Calculated properties

| compound | symmetry | functional | volume [Å³ per atom] |
|---|---|---|---|
| Ta<sub>3</sub>VOs<sub>2</sub>B<sub>3</sub> | Pmma | DFT (PBE) | 12.2 |